Calculated properties

CuPd3O (Pm-3m) | r2SCAN meta-GGA | bulk elastic modulus: 155 GPa
NbRuCo2 (Amm2) | PET-OMat-S (machine-learned potential) | bulk elastic modulus: 223 GPa
Rb2GeSb2 (Ibam), lattice fixed to that of Rb2SnSb2 | HSE06 hybrid DFT | bulk elastic modulus: 11 GPa
TaNi2ScO6 (R3) | PET-OMat-S (machine-learned potential) | bulk elastic modulus: 172 GPa
AuPt9Mg2 (P4/mmm) | r2SCAN meta-GGA | bulk elastic modulus: 217 GPa
VTiSi (P4/nmm) | MACE-MPA-0 (machine-learned potential) (remark: doubtful: the cell is unstable against strain in DFT) | bulk elastic modulus: 138 GPa
Pd3Al (Pm-3m) | WC | bulk elastic modulus: 191 GPa
Al2Ag2SeS3 (C2) | DFT (PBEsol) | bulk elastic modulus: 70 GPa
CuAgPtCo (Pmm2) | EAM (force field) | bulk elastic modulus: 147 GPa
Co2PtSc (P4/mmm) | DFT (PBEsol) (remark: doubtful: it relaxed to a cell whose proportions differ from the given one's by over 8%) | bulk elastic modulus: 181 GPa
Cd2PbSeTe2 (I4/mmm) | DFT (PBEsol) | bulk elastic modulus: 55 GPa
Mn2ScBa3O9 (P-3m1) | CHGNet 0.3.0 (machine-learned potential) (remark: not the ground state) | bulk elastic modulus: 116 GPa
AuNa2K3O2Te (P-4m2) | DFT (PBEsol) | bulk elastic modulus: 27 GPa
NaLuTe2 (R-3m) | DFT (PBEsol) | bulk elastic modulus: 33 GPa
Al5As4Bi (I-4) | HSE06 hybrid DFT | bulk elastic modulus: 69 GPa
Co2HfZr2S8 (C2/m) | PET-OMat-S (machine-learned potential) | bulk elastic modulus: 71 GPa